Calculated properties

MN12-L predicts that a neutral Mg vacancy in MgPtAl (Pnma) (24-atom cell) has a density of states N(E) averaged over approximately E<sub>F</sub> ± 0.4 eV of 0.359 states/eV per atom.

HISS gives Sn<sub>Ge</sub> in hexagonal Ca<sub>2</sub>Cu<sub>3</sub>Ge (#194) (substituted fraction x = 1/6) a density of states N(E) averaged over approximately E<sub>F</sub> ± 0.4 eV of 0.329 states/eV per atom.

HSE06 gives tetragonal ZrNbCN (#99) a density of states N(E) averaged over approximately E<sub>F</sub> ± 0.4 eV of 0.277 states/eV per atom.

r2SCAN-L gives orthorhombic Hf<sub>2</sub>Mn<sub>3</sub>Ge<sub>4</sub> (#69) a density of states N(E) averaged over approximately E<sub>F</sub> ± 0.4 eV of 0.409 states/eV per atom, a spin polarization around the Fermi energy of 9.85 % and a largest single-site spin moment (m<sub>max</sub>) of 2.305 Bohr magnetons.

optB86b-vdW predicts that orthorhombic TaNbWCo<sub>9</sub> (#38) has a density of states N(E) averaged over approximately E<sub>F</sub> ± 0.4 eV of 0.941 states/eV per atom.

HSE06 predicts that Be<sub>Mn</sub> in orthorhombic MnB (#63) (substituted fraction x = 1/12) has a density of states N(E) averaged over approximately E<sub>F</sub> ± 0.4 eV of 0.243 states/eV per atom, a spin polarization around the Fermi energy of -16.76 %, a net μ<sub>spin</sub> per cell of 31.11 Bohr magnetons and a largest single-site spin moment (m<sub>max</sub>) of 3.167 Bohr magnetons.

TM gives cubic MgRhSb (#216) a density of states N(E) averaged over approximately E<sub>F</sub> ± 0.4 eV of 0.582 states/eV per atom.

PBEsol gives N<sub>i</sub><sup>0</sup> in orthorhombic NbTi<sub>5</sub>Si<sub>6</sub> (#71) (24-atom host supercell) a density of states N(E) averaged over approximately E<sub>F</sub> ± 0.4 eV of 0.573 states/eV per atom.

MS-PBEl gives monoclinic La<sub>4</sub>SbP<sub>2</sub>Se (#10) a density of states N(E) averaged over approximately E<sub>F</sub> ± 0.4 eV of 0.305 states/eV per atom.

LDA gives Vac<sub>Au</sub><sup>0</sup> (site 1 of 2) in triclinic Au<sub>4</sub>In<sub>10</sub>Bi (#2) (30-atom host supercell) a density of states N(E) averaged over approximately E<sub>F</sub> ± 0.4 eV of 0.396 states/eV per atom.

PBEsol predicts that L10 NiFe (#123) has a density of states N(E) averaged over approximately E<sub>F</sub> ± 0.4 eV of 0.839 states/eV per atom, a spin polarization around the Fermi energy of -20.41 % and a largest single-site spin moment (m<sub>max</sub>) of 2.574 Bohr magnetons. In experiments on Fe0.5Ni0.5 (alloy, Fm-3m), the ordered moment is 2.54 μB (single crystal, for Fe, 300 K, disordered, neutron scattering).

r2SCAN gives Vac<sub>Zr</sub><sup>0</sup> (next to 12 Zr) in hexagonal YZr<sub>11</sub> (#191) (36-atom host supercell) a density of states N(E) averaged over approximately E<sub>F</sub> ± 0.4 eV of 1.168 states/eV per atom.

r2SCAN+D3(BJ)-ATM predicts that Te<sub>Sc</sub><sup>0</sup> in rhombohedral Sc<sub>2</sub>SbTe (#166) (28-atom host supercell) has a density of states N(E) averaged over approximately E<sub>F</sub> ± 0.4 eV of 0.430 states/eV per atom.

vdW-DF3-opt2 predicts that N<sub>C</sub> (next to 6 Ti) in trigonal Ti<sub>3</sub>TaGa<sub>2</sub>C<sub>2</sub> (#156) (substituted fraction x = 1/8) has a density of states N(E) averaged over approximately E<sub>F</sub> ± 0.4 eV of 0.344 states/eV per atom.

PBEsol gives Co substituting for Pt in Pt2Si (I4/mmm) (1 in 16) (remark: doubtful: the cell's symmetry or starting geometry may have kept it from a lower structure) a density of states N(E) averaged over approximately E<sub>F</sub> ± 0.4 eV of 0.419 states/eV per atom.

r2SCAN+D3(BJ)-ATM gives Sb<sub>Sn</sub> (site 2 of 4) in triclinic Si<sub>6</sub>CSn<sub>4</sub>Ge (#1) (substituted fraction x = 1/12) a density of states N(E) averaged over approximately E<sub>F</sub> ± 0.4 eV of 0.160 states/eV per atom.

PBEsol gives Sb<sub>Si</sub> (site 1 of 4) in triclinic Sn<sub>4</sub>Si<sub>4</sub>C<sub>3</sub>Ge<sub>5</sub> (#1) (substituted fraction x = 1/8) (remark: doubtful: it relaxed to a cell whose proportions differ from the given one's by over 8%) a density of states N(E) averaged over approximately E<sub>F</sub> ± 0.4 eV of 0.123 states/eV per atom.

HSE06 gives Li<sub>Mg</sub> in tetragonal Mg<sub>2</sub>Rh<sub>5</sub>CoB<sub>2</sub> (#127) (substituted fraction x = 1/8) a density of states N(E) averaged over approximately E<sub>F</sub> ± 0.4 eV of 0.235 states/eV per atom, a spin polarization around the Fermi energy of 5.39 %, a net μ<sub>spin</sub> per cell of 11.02 Bohr magnetons and a largest single-site spin moment (m<sub>max</sub>) of 2.480 Bohr magnetons.

PBEsol predicts that Pt<sub>Cu</sub> in hexagonal Cu<sub>3</sub>Sn (#194) (with 8.33% platinum) has a density of states N(E) averaged over approximately E<sub>F</sub> ± 0.4 eV of 0.312 states/eV per atom.

r2SCAN-L predicts that A15 W<sub>3</sub>Si has a density of states N(E) averaged over approximately E<sub>F</sub> ± 0.4 eV of 0.434 states/eV per atom.

PBEsol gives a neutral Rh vacancy (4-fold site) in La2Rh3GaSi4 (P-4m2) (30-atom cell) a density of states N(E) averaged over approximately E<sub>F</sub> ± 0.4 eV of 0.482 states/eV per atom.

HSE06 gives Cu<sub>Pd</sub> in cubic TiPdZn<sub>2</sub> (#216) (substituted fraction x = 1/8) a density of states N(E) averaged over approximately E<sub>F</sub> ± 0.4 eV of 0.327 states/eV per atom.

SG4 gives Zn<sub>Al</sub> in trigonal Sr<sub>3</sub>TiAl<sub>2</sub>O<sub>9</sub> (#164) (substituted fraction x = 1/6) a density of states N(E) averaged over approximately E<sub>F</sub> ± 0.4 eV of 0.612 states/eV per atom.

HSE12s gives Fe<sub>Nb</sub> in WC-type NbN (#187) (substituted fraction x = 1/18) a density of states N(E) averaged over approximately E<sub>F</sub> ± 0.4 eV of 0.080 states/eV per atom, a spin polarization around the Fermi energy of 42.67 %, a net μ<sub>spin</sub> per cell of 2.95 Bohr magnetons and a largest single-site spin moment (m<sub>max</sub>) of 3.588 Bohr magnetons.

PBEsol predicts that Zn<sub>Au</sub> (next to 1 Au, 4 Bi, 4 Cu and 1 Sn) in tetragonal Au<sub>2</sub>Cu<sub>2</sub>SnBi (#107) (substituted fraction x = 1/10) has a density of states N(E) averaged over approximately E<sub>F</sub> ± 0.4 eV of 0.346 states/eV per atom.

PBEsol gives W<sub>U</sub> in beta-U<sub>2</sub>N<sub>3</sub> (substituted fraction x = 1/12) a density of states N(E) averaged over approximately E<sub>F</sub> ± 0.4 eV of 1.342 states/eV per atom, a spin polarization around the Fermi energy of 47.88 %, a net μ<sub>spin</sub> per cell of 17.18 Bohr magnetons and a largest single-site spin moment (m<sub>max</sub>) of 1.310 Bohr magnetons.

PBEsol gives triclinic Fe<sub>9</sub>Al<sub>7</sub>In<sub>5</sub> (#1) a density of states N(E) averaged over approximately E<sub>F</sub> ± 0.4 eV of 0.661 states/eV per atom, a spin polarization around the Fermi energy of -46.35 %, a largest single-site spin moment (m<sub>max</sub>) of 2.243 Bohr magnetons and an alloy formation enthalpy from the C2/m parent compounds Fe<sub>3</sub>Al<sub>4</sub> and Fe<sub>3</sub>In<sub>4</sub> of 58.61 meV/atom.

MS-B86bl gives orthorhombic ZrMoSi (#62) a density of states N(E) averaged over approximately E<sub>F</sub> ± 0.4 eV of 0.452 states/eV per atom.

LDA gives Bi substituting for Ti in TiRh3 (Pm-3m) (25% Bi) a density of states N(E) averaged over approximately E<sub>F</sub> ± 0.4 eV of 0.787 states/eV per atom.

BEEF-vdW gives Hf3Co (Pm-3n) a density of states N(E) averaged over approximately E<sub>F</sub> ± 0.4 eV of 1.378 states/eV per atom.

r2SCAN+rVV10 gives Rh<sub>Ir</sub><sup>0</sup> in tetragonal IrRh<sub>2</sub>Ni<sub>5</sub> (#139) (32-atom host supercell) a density of states N(E) averaged over approximately E<sub>F</sub> ± 0.4 eV of 1.173 states/eV per atom, a spin polarization around the Fermi energy of -44.00 %, a net μ<sub>spin</sub> per cell of 25.56 Bohr magnetons and a largest single-site spin moment (m<sub>max</sub>) of 0.987 Bohr magnetons.

r2SCAN gives H<sub>i</sub><sup>0</sup> in tetragonal Ca<sub>2</sub>Mg<sub>5</sub>Y (#139) (32-atom host supercell) a density of states N(E) averaged over approximately E<sub>F</sub> ± 0.4 eV of 0.608 states/eV per atom.